crystal, system, functional, remark, ¹¹⁵In nuclear quadrupole coupling constant [MHz], integrated spin magnetization in the atom's Voronoi volume [electrons]
bixbyite In2O3, "point defect P_O, charge +2, spin 1/2, about C1 symmetry, nucleus: In with 4 O at 2.07 to 2.17 Å and 1 P at 2.36 Å, 2.36 Å from the atom with the most spin", PBEsol on HSE06 geometries, this charge is never the stable one, -162, 0.008